r2SCAN predicts that NpB2 in P6/mmm has a net magnetic moment μ of 0.96 μB/atom. Experiment gives NpB2 (P6/mmm) a saturation moment per atom of 0.1 μB (AlB2 type, approximate, magnetization).
r²SCAN+rVV10 predicts that Na8Li25F33 in P-3m1 has a net magnetic moment μ of 0.00 μB/atom.
r2SCAN predicts that KLaNb2O7 in Amm2 has a net magnetic moment μ of 0.00 μB/atom.
r2SCAN gives Cs2HfSe2S in Cmcm a net magnetic moment μ of 0.00 μB/atom.
r2SCAN gives VSeS in P3m1 (remark: the magnetic order is undecided) a net magnetic moment μ of 0.35 μB/atom.
r2SCAN gives ThPtGe in Amm2 a net magnetic moment μ of 0.00 μB/atom.
r²SCAN+U predicts that Li4Fe3VO8 in Cmm2 has a net magnetic moment μ of 0.00 μB/atom.
r²SCAN+U gives La4NiMn3O12 in R-3 a net magnetic moment μ of 0.65 μB/atom.
r²SCAN+rVV10 predicts that ThIrBr in P4/nmm has a net magnetic moment μ of 0.00 μB/atom.
r²SCAN+U predicts that Ba2NiMnO6 in Fm-3m has a net magnetic moment μ of 0.70 μB/atom.
r²SCAN+U predicts that Sr5Mn5O13 in P4/m has a net magnetic moment μ of 0.00 μB/atom.
r²SCAN+rVV10 gives Cs2NiSnBr6 in Fm-3m a net magnetic moment μ of 0.00 μB/atom.
r²SCAN+rVV10 gives marcasite LiO2 in Pnnm a net magnetic moment μ of 0.00 μB/atom.
PBE predicts that Tm2Pd3Si5 in Ibam (remark: 4f moments left out) has a net magnetic moment μ of 0.00 μB/atom.
HSE06 gives B2AsP in I-42d a net magnetic moment μ of 0.00 μB/atom.
PBE gives CsCl-type MgRh in Pm-3m a net magnetic moment μ of 0.00 μB/atom.
r2SCAN predicts that Cs2AgCuCl5 in P4/mmm has a net magnetic moment μ of 0.00 μB/atom.
rev-vdW-DF2 predicts that Te7Br2 in C2/m has a net magnetic moment μ of 0.00 μB/atom.
PBE predicts that Y2O2(TeO3) in P21 has a net magnetic moment μ of 0.00 μB/atom.
PBE gives Ti2B2Sb in P-6m2 a net magnetic moment μ of 0.00 μB/atom.
r2SCAN gives RuOs9 in R3m a net magnetic moment μ of 0.00 μB/atom.
r2SCAN gives Mn2IrGe in I4/mmm a net magnetic moment μ of 0.00 μB/atom.
PBE gives ZrTaAsS in P3m1 a net magnetic moment μ of 0.00 μB/atom.
r2SCAN gives TiBeSi2 in P4/nmm a net magnetic moment μ of 0.00 μB/atom.
r2SCAN gives Th2Be2C in R-3m a net magnetic moment μ of 0.00 μB/atom.
r²SCAN+D4 gives LiBO2 in I-42d a net magnetic moment μ of 0.00 μB/atom.
PBE predicts that Yb2ScTaO6 in P21/c has a net magnetic moment μ of 0.00 μB/atom.
r2SCAN gives TcIrGa4 in F222 a net magnetic moment μ of 0.00 μB/atom.
r2SCAN gives GdNb2BeB5 in P63/mmc a net magnetic moment μ of 0.78 μB/atom.
r²SCAN+U gives CaV2O4 in Fddd a net magnetic moment μ of 0.00 μB/atom.
r2SCAN predicts that NbSeBr in R3m (remark: the magnetic order is undecided) has a net magnetic moment μ of 0.17 μB/atom.
r2SCAN predicts that Mg2Al2O5 in P21 has a net magnetic moment μ of 0.00 μB/atom.